According to DFT-r2SCAN, an O atom (bonded to 1 In, 2 Ga and 1 Zn; 3.81 Å from the defect) at an O vacancy (charge +2; the missing O was bonded to 1 In and 2 Ga; nearest metals Ga at 2.1 Å, In at 2.2 Å, Ga at 2.4 Å, Zn at 3.0 Å and Ga at 3.0 Å) in InGaZnO4 quenched into the amorphous state at 270 K ps⁻¹ (remark: such values missed their lab check; a learned potential made the glass; includes a lasting rearrangement of the glass) has a ¹⁷O NMR quadrupolar coupling parameter C_Q of -1.93 MHz and an asymmetry η_Q of the quadrupole coupling tensor of 0.41.